Simulation summary

cubic W3Ni intermetallic (space group Pm-3n, #223), keeping the Cr3Ni lattice by TM => magnetic moment per atom 0.0 Bohr magnetons per atom